optB88-vdW//r2SCAN+rVV10 gives the reaction [C4H12NSi]* + Mo(CO)6 → [C4H12NSi]Mo(CO)5* + CO at a full inhibitor layer of bis(dimethylamino)dimethylsilane (bound by SiMe2(NMe2)2 + H* → SiC4H12N* + C2H7N; 2.1 per nm²) on amorphous SiO₂ with 4.1 OH/nm² (1.45 nm² cell) (remark: not checked against measurements; one patch of a glass that a learned potential made; the slab has a lower form) a saddle-point energy relative to the isolated reactants of 0.89 eV, a ΔE‡ (from the adsorbed state) of 1.66 eV, an energy of the adsorbed products relative to the separated reactants of 0.21 eV and a ΔE, separated reactants → separated products of 0.23 eV.